Simulation summary

Formula & Space group & System & Theory & Result \\
\hline
intermetallic TbTa$_2$Os$_2$ & I4/mmm & (105) face & PBEsol & surface formation energy 2.19 J/m² \\
pabstite (BaSnSi3O9) & - & - & r2SCAN & magnetic moment 0.00 μ_B/atom \\